Simulation summary

CaO (P63/mmc), +0.75% biaxial strain in the (0001) plane by r2SCAN+D4 → lowest optical phonon frequency at Γ (imaginary shown as negative) 181.8 cm^-1, mean clamped-ion dielectric constant 3.589, directionally averaged long-wavelength refractive index 1.894, extraordinary minus ordinary refractive index 0.027; vs lab value: unstrained CaO (Fm-3m): electronic permittivity = 3.28 (square of refractive index); unstrained CaO (lime, cubic, Fm-3m): refractive index = 1.84 (at 589 nm)
WHfSe₃Te (P3m1), same cell size and shape as WTiSe₃Te by r2SCAN+rVV10 → lowest optical phonon frequency at Γ (imaginary shown as negative) 14.09 cm^-1
Cs₂SnBrCl₃I₂ (Fmm2) by r2SCAN+D3(BJ) → lowest optical phonon frequency at Γ (imaginary shown as negative) 14.22 cm^-1, mean clamped-ion dielectric constant 3.388, directionally averaged long-wavelength refractive index 1.841
Sn₃Si₆C (Imm2), at 4 gigapascals by DFT-r2SCAN → lowest optical phonon frequency at Γ (imaginary shown as negative) 54.54 cm^-1
NaIrS₂ (P-3m1) by HISS → lowest optical phonon frequency at Γ (imaginary shown as negative) 120.6 cm^-1
double perovskite MgLa₂GeO₆, uniaxial strain ∥ [11-20]: +1% by DFT-PBEsol (remark: doubtful: the cells may differ in a second way, such as a distortion that only some of them made, so their differences needn't come from the stated change) → lowest optical phonon frequency at Γ (imaginary shown as negative) 74.90 cm^-1
Ga4PAsSb2 (Pmm2) by DFT-HSE06 → lowest optical phonon frequency at Γ (imaginary shown as negative) 60.01 cm^-1
D019 MoIr₃ by DFT-PBEsol → lowest optical phonon frequency at Γ (imaginary shown as negative) 105.0 cm^-1
TiRu2Ni (P4/mmm) by MACE-MPA-0 (machine-learned potential) → lowest optical phonon frequency at Γ (imaginary shown as negative) 97.75 cm^-1
VPd₂Al (Fm-3m), same cell size and shape as VNi₂Al by DFT-PBEsol → lowest optical phonon frequency at Γ (imaginary shown as negative) 163.1 cm^-1
MgZrIrTl (F-43m) by DFT-PBEsol → lowest optical phonon frequency at Γ (imaginary shown as negative) 117.6 cm^-1, extraordinary minus ordinary refractive index 0.000
CaHfN₂ (R-3m) by PET-MAD-S 1.6 (machine-learned potential) → lowest optical phonon frequency at Γ (imaginary shown as negative) 149.2 cm^-1
InGaBSb3 (Cc) by PET-MAD-S 1.6 (machine-learned potential) → lowest optical phonon frequency at Γ (imaginary shown as negative) 52.46 cm^-1
Li₃Zn (I4/mmm), same cell size and shape as Pd₃Zn by DFT-HSE06 → lowest optical phonon frequency at Γ (imaginary shown as negative) 192.4 cm^-1
In₂TeS₄ (C2/m) by MACE-MPA-0+D3(BJ) (machine-learned potential) → lowest optical phonon frequency at Γ (imaginary shown as negative) 26.81 cm^-1
Nb₅Ag (Cmmm), uniaxial strain ∥ [100]: +3% by MACE-MPA-0 (machine-learned potential) → lowest optical phonon frequency at Γ (imaginary shown as negative) 69.71 cm^-1
Cu₃InSb (P-6m2) by MACE-MPA-0 (machine-learned potential) → lowest optical phonon frequency at Γ (imaginary shown as negative) -33.63 cm^-1
2H-WTe₂, uniaxial strain ∥ [0001]: +0.8% by rVV10 → lowest optical phonon frequency at Γ (imaginary shown as negative) 19.74 cm^-1
NaNCO (R3m), at 5 gigapascals by DFT-PBEsol → lowest optical phonon frequency at Γ (imaginary shown as negative) 152.1 cm^-1
CdO (P6₃mc) by DFT-r2SCAN → lowest optical phonon frequency at Γ (imaginary shown as negative) 16.21 cm^-1
CdPd₅As (P4/mmm) by PET-OMat-S (machine-learned potential) → lowest optical phonon frequency at Γ (imaginary shown as negative) 80.50 cm^-1
Co₂SbAsS₂ (P2₁) by DFT-HSE06 → lowest optical phonon frequency at Γ (imaginary shown as negative) 132.6 cm^-1
Bi₂AsS (R-3m) by DFT-HSE06 → lowest optical phonon frequency at Γ (imaginary shown as negative) -60.92 cm^-1
ZrVSn (I4/mmm) by DFT-PBEsol → lowest optical phonon frequency at Γ (imaginary shown as negative) 94.52 cm^-1